We ran r2SCAN meta-GGA on the gallium–nitrogen complex (Ga_Sn–N_O) in rutile tin dioxide in P4_2/mnm (charge +4, C1 symmetry, atom: the defect's N, with 2 O as neighbours) and found that its bond angle O-N-O is 115 degrees.